Compound & Space group & Method & Computed smallest direct gap [eV] \\
\hline
Mg5TeSe4 & Immm & r2SCAN+D3(BJ) & 1.555 \\